Computed values

reaction Ru(PhEt)(chd)* → Ru(cyclo[C(CHCH3)CHCHCHCHCH])(chd)* + H* on Ru(0001) precovered with 7.5 NH per nm², 1.59 nm² cell, PhEt: ethylbenzene, chd: 1,3-cyclohexadiene
functional: rev-vdW-DF2
C-H distance in the transition state (breaking bond): 1.51 Å
magnitude of the transition state's imaginary frequency (rigid slab): 927 cm-1
net Bader charge on the adsorbate in the transition state: -0.38 e
zero-point correction to the forward barrier: -0.24 eV